DFT results

the (101̄) Y₅HfN₆ surface (C2/m) (N-terminated, with Y₅HfN₄ beneath) was studied in r²SCAN, where its tensile surface stress averaged over directions equals 2.6 N/m.
Within r²SCAN, the (101̄0) Ti₃Mn₃SiAs₂ surface (P6̄2m) (Ti-terminated, with As beneath) is found to have a tensile surface stress averaged over directions of 1.0 N/m.
Within r²SCAN, the (010) Ag₂HgSiS₄ surface (Pmn2₁) (Ag₂S₂-terminated, with SiS beneath) is found to have a tensile surface stress averaged over directions of 0.0 N/m.
Within r²SCAN, the (100) SrRhGeN surface (P4/nmm) (SrRhGeN-terminated, with SrRhGeN beneath) is found to have a tensile surface stress averaged over directions of 1.2 N/m.
the (110) holmium hexaboride surface (Pm3̄m) (terminated by half a layer of HoB₂, with 2 B beneath) was studied in r²SCAN, where its tensile surface stress averaged over directions equals 1.9 N/m.
the (011̄) Nb₂S₉ surface (P1̄) (terminated by 3 S, with S beneath) was studied in r2SCAN+rVV10, where its tensile surface stress averaged over directions equals 0.0 N/m.
Within r²SCAN, the (0001) nickel monogermanide surface (P6₃/mmc) (terminated by half a layer of Ge, with Ni beneath) is found to have a tensile surface stress averaged over directions of 3.1 N/m.
the (010) α-platinum dibismuthide surface (Bi-terminated, with Pt beneath) was studied in r2SCAN+rVV10, where its tensile surface stress averaged over directions equals 0.0 N/m.
Within r²SCAN, the (001) Er₂Mo₂C₃ surface (C2/m) (Mo-terminated, with C beneath) is found to have a tensile surface stress averaged over directions of 0.4 N/m.
the (100) DyScSb surface (P4/nmm) (DyScSb-terminated, with DyScSb beneath) was studied in r2SCAN+rVV10, where its tensile surface stress averaged over directions equals 1.6 N/m.
Within r²SCAN, the (010) Sc₃Sb₂Se surface (Immm) (Sc₃Sb₂Se-terminated, with Sc₃Sb₂Se beneath) is found to have a tensile surface stress averaged over directions of 1.4 N/m.
the (001) Na₂PdF₄ surface (P2₁/c) (F-terminated, with Na beneath) was studied in r²SCAN, where its tensile surface stress averaged over directions equals 0.1 N/m.